Q: What does r2SCAN give for W₂Ru₅Cu in Amm2?
A: The bulk modulus is 314 GPa.

Task: estimate the sX-LDA result for Zn4Cd6SeSTe8 in P1 (+1% biaxial strain in the (001) plane, other dimensions held).
Answer: computed smallest direct gap 1.264 eV

Q: What does PBEsol give for ZrNi4Sb in F-43m (-1.2% biaxial strain in the (001) plane)?
A: The volume is 13.3 Å³ per atom.

Q: What does HSE06 give for Ga2CS in P-4m2 (remark: doubtful: it includes the strain energy of another functional's geometry)?
A: The formation energy is -0.20 eV per atom.